First-principles data

At the HSE06 level, Cu4TiTeS3 (Cm) shows a S–neighbour distance averaged over the 5 closest atoms of 2.348 angstrom and a Te–neighbour distance averaged over the 5 closest atoms of 2.605 angstrom.